First-principles data

## Ca4Hf3O10 (space group I4/mmm), on the lattice of Sr4Hf3O10
hybrid DFT (HSE06) results
calculated band gap: 5.02 eV

## delafossite CuAlO₂ (space group R-3m, #166), +3% uniaxial strain along [1-100], other dimensions held
hybrid DFT (HSE06) results
calculated band gap: 3.39 eV

## Ga₆PAs₅ (space group C2, #5), +3% uniaxial strain along [100], other dimensions held
AM05 results
calculated band gap: 0.32 eV

## GeSeS (space group P-4m2, #115)
HSE06+D3(BJ) results
calculated band gap: 0.94 eV

## Mn₂CoCd (space group F-43m, #216)
WC results
remark: not the ground state
calculated band gap: 0.00 eV

## BiNbO₄ (space group Cmc2₁, #36)
hybrid DFT (HSE06) results
calculated band gap: 3.60 eV
lab value: BiNbO4 (phase not stated): band gap = 2.6 eV

## C₄H₆N₂S₂Ge (space group Pmmn, #59)
HSE06+D3 results
calculated band gap: 4.65 eV

## InGaPSb (space group R3m, #160), +3% uniaxial strain along [11-20]
DFT-PBEsol results
calculated band gap: 0.00 eV

## Mn5CoZn4 (space group P4/mmm)
DFT (r2SCAN) results
calculated band gap: 0.00 eV

## WIr₂Co (space group Ama2, #40)
HSE12s results
calculated band gap: 0.00 eV

## Na₃BrI₂ (space group Imm2, #44), on the lattice of Ag3BrI2
hybrid DFT (HSE06) results
calculated band gap: 5.10 eV

## Rb₂CuAuI₆ (space group I4/mmm, #139)
hybrid DFT (HSE06) results
remark: doubtful: two programs disagree under PBEsol
calculated band gap: 1.45 eV

## C₄H₅N₃O₅ (space group P-1, #2), -1.2% biaxial strain in the (001) plane
DSH results
calculated band gap: 5.35 eV

## Cs₂TaOBr₅ (space group I4mm, #107), on the lattice of Cs2TaOCl5
evGW0@PBEsol results
calculated band gap: 4.42 eV

## γ-CuI (space group F-43m, #216)
GW (G₀W₀@PBE) results
calculated band gap: 1.81 eV
lab value: band gap = 2.95 eV (sphalerite, 298 K, direct)

## Pt2AuCu2Pd3 (space group C2/m), +3.6% uniaxial strain along [010]
N12 results
calculated band gap: 0.00 eV

## Rb₂O₈IBr (space group I-4m2, #119), at 10 GPa
HSEsol results
calculated band gap: 4.64 eV

## MgV₂O₅ (space group Cmcm, #63), +2.4% uniaxial strain along [001]
vdW-DF-cx results
calculated band gap: 0.52 eV

## CsNbN2 (space group Fd-3m)
DFT-PBEsol results
calculated band gap: 1.68 eV

## LiCoO₂ (space group P6₃/mmc, #194)
DSH results
calculated band gap: 5.64 eV

## HfSn₂SSe₅ (space group P3m1, #156)
r2SCAN+rVV10 results
calculated band gap: 0.89 eV

## C₁₀H₂₄N₂O₄ (space group C2/m, #12)
RS-DDH results
calculated band gap: 7.70 eV

## La₃ScBiSb₃ (space group Amm2, #38)
hybrid DFT (HSE06) results
calculated band gap: 0.00 eV

## FeCoC (space group P2/m, #10), spins parallel
DFT-PBEsol results
calculated band gap: 0.00 eV